{"compound": "alpha-Al2O3", "space_group": "R-3c", "system": "vanadium at the Al position, direction-averaged, q = +2, n_def = 1e20 cm⁻³, carrier-phonon scattering not included", "method": "r2SCAN + T-matrix and Boltzmann transport", "remark": "this method missed its lab check on dopants that give free carriers; the defect's scattering is probably a little low", "phonon heat conductivity at a temperature of 200 K [W/mK]": 56.2, "phonon heat conductivity at a temperature of 400 K [W/mK]": 23.4, "phonon heat conductivity at a temperature of 600 K [W/mK]": 15.6}
{"compound": "zinc-blende InAs", "space_group": "F-43m", "system": "point defect Al_i, 1×10²⁰ cm⁻³ of defects in the +3 charge state, neglecting phonon-carrier scattering", "method": "PBEsol (partly with r2SCAN force constants) + T-matrix and Boltzmann transport", "remark": "the same calculation in r2SCAN missed its lab check on dopants that give free carriers; the defect's scattering is probably a little low; the host's gap nearly or wholly closes in this functional", "phonon heat conductivity at a temperature of 200 K [W/mK]": 16.7, "phonon heat conductivity at a temperature of 400 K [W/mK]": 8.87, "phonon heat conductivity at a temperature of 600 K [W/mK]": 5.97}
{"compound": "zinc-blende ZnSe", "system": "point defect Ge_Zn, 1×10²⁰ cm⁻³ of defects in the +2 charge state, neglecting phonon-carrier scattering", "method": "HSE06 (partly with r2SCAN force constants) + T-matrix and Boltzmann transport", "remark": "the same calculation in r2SCAN missed its lab check on dopants that give free carriers; the defect's scattering is probably a little low; the change in the bonds probably reaches beyond the atoms calculated", "phonon heat conductivity at a temperature of 200 K [W/mK]": 20.1, "phonon heat conductivity at a temperature of 400 K [W/mK]": 10.3, "phonon heat conductivity at a temperature of 600 K [W/mK]": 6.70}
{"compound": "3C-SiC", "space_group": "F-43m", "system": "point defect Au_C, charge state +2, 1 unpaired electron, free-carrier scattering neglected, defect concentration 1 × 10²⁰ cm⁻³", "method": "r2SCAN + T-matrix and Boltzmann transport", "remark": "this method missed its lab check on dopants that give free carriers; the defect's scattering is probably a little low; leaves out scattering by the defect's spin or reorientation; may not be converged in the phonon mesh; rough, as its electronic state depends on the k-points; its structure depends on the supercell's size", "phonon heat conductivity at a temperature of 200 K [W/mK]": 149, "phonon heat conductivity at a temperature of 400 K [W/mK]": 117, "phonon heat conductivity at a temperature of 600 K [W/mK]": 92.7}